First-principles data

HISS run on an O vacancy near the interface of Al2SiO5 on GaN(0001), 2.5 Å into the amorphous Al2SiO5 from interface 2, the N face, (000-1), of GaN against Al2SiO5, at a site bonded to 1 Al + 1 Si (remark: one site in one model; shallow levels aren't counted; a nearby site is lower; a lower state of another sort isn't counted; a lower structure may be missing) finished: stable defect charge at EF − EV = 0, with EV that of GaN = 2 e, stable charge state at the CBM of GaN = 0.00 e
r²SCAN run on interstitial O near the interface of SiO2 on the polar faces of GaN, 6.2 Å into the amorphous SiO2 from interface 1, the Ga face, (0001), of GaN against SiO2, bonded to 1 O + 1 Si at charge +1, bonded to 1 Ga + 1 Si at charge -2 (remark: one site in one model; shallow levels aren't counted; its depth differs with its charge) finished: stable defect charge at EF − EV = 0, with EV that of GaN = 0.00 e, stable charge state at the CBM of GaN = -2 e
r²SCAN run on an O vacancy with added 2 H near the interface of Al2O3 on GaN(0001), 1.1 Å into the amorphous Al2O3 from interface 1, the Ga face, (0001), of GaN against Al2O3 (remark: one site in one model; shallow levels aren't counted; the passivant doesn't stay bonded at the defect; includes a wider rearrangement of the stack) finished: stable defect charge at EF − EV = 0, with EV that of GaN = 4 e, stable charge state at the CBM of GaN = 0.00 e
HISS run on Ga on Si's site near the interface of Si3N4 on the polar faces of GaN, 1.7 Å into the amorphous Si3N4 from interface 1, the Ga face, (0001), of GaN against Si3N4, at a site bonded to 4 N (remark: one site in one model; shallow levels aren't counted) finished: stable defect charge at EF − EV = 0, with EV that of GaN = 1 e, stable charge state at the CBM of GaN = -1 e
TASK run on Al vacancy near the interface of Al0.5Ga0.5N strained in-plane to the GaN(0001) lattice, depth 4.1 Å in Al0.5Ga0.5N from interface 1, GaN Ga-face (0001) contacting Al0.5Ga0.5N, bonded to 4 N (remark: one site in one model; shallow levels aren't counted; the defect moves or rebonds away from this site) finished: stable defect charge at EF − EV = 0, with EV that of GaN = 3 e, stable charge state at the CBM of GaN = -3 e
TASK run on an Al vacancy near the interface of pseudomorphic Al0.25Ga0.75N on GaN(0001), 4.2 Å into the Al0.25Ga0.75N from interface 1, the Ga face, (0001), of GaN against Al0.25Ga0.75N, at a site bonded to 4 N (remark: one site in one model; shallow levels aren't counted; the defect moves or rebonds away from this site) finished: stable defect charge at EF − EV = 0, with EV that of GaN = 3 e, stable charge state at the CBM of GaN = -3 e
TASK run on N vacancy with added F near the HfO2/GaN(0001) interface, depth 1.5 Å in the GaN, Ga-polar (0001) face against HfO2, interface 1 (remark: one site in one model; shallow levels aren't counted; includes a wider rearrangement of the stack; its depth differs with its charge) finished: stable defect charge at EF − EV = 0, with EV that of GaN = 2 e, stable charge state at the CBM of GaN = 0.00 e